Simulation summary

4H-silicon carbide, defect pair of a C self-interstitial and an O interstitial defect, 4H polytype, charge 0, C1 symmetry, local vibrational mode: the 2nd highest of 6 / r²SCAN / isotope shift of the harmonic wavenumber (¹³C in place of ¹²C at the defect's C) -9.0 cm-1 / isotope shift of the harmonic wavenumber (¹⁸O in place of ¹⁶O at the defect's O) -8.8 cm-1 / isotope shift of the harmonic wavenumber (¹³C in place of ¹²C at a C 1.48 Å from the defect's O) -16.2 cm-1
baddeleyite-type hafnia, defect pair of Al on the Hf site and N on the O site, charge +3, at a 3-fold site of O, C1 symmetry, local vibrational mode: the 2nd highest of 2, an asymmetric O-N-O stretch / r²SCAN (remark: its lab check passed, but had no case like this) / isotope shift of the harmonic wavenumber (¹⁵N in place of ¹⁴N at the defect's N) -20.1 cm-1 / isotope shift of the harmonic wavenumber (¹⁸O in place of ¹⁶O at an O 1.37 Å from the defect's N) -13.9 cm-1